PBE gives VPt3 (space group P6_3/mmc) a ρ of 17.62 g cm⁻³, an energy above the convex hull of competing phases of 20 meV per atom, a crystal binding energy relative to isolated atoms of 5.94 eV/atom and a D(E_F) of 1.24 per eV per atom.
PBEsol predicts that CsBaAs2P5 (space group P2_1) has a ρ of 3.44 g cm⁻³.
r2SCAN gives Zn7In11Ge7P25 (space group P1) a ρ of 4.47 g cm⁻³, an energy above the convex hull of competing phases of 20 meV per atom and a crystal binding energy relative to isolated atoms of 3.28 eV/atom.
r2SCAN gives TlYI4 (space group P-1) a ρ of 5.01 g cm⁻³, an energy above the convex hull of competing phases of 8 meV per atom and a crystal binding energy relative to isolated atoms of 3.22 eV/atom.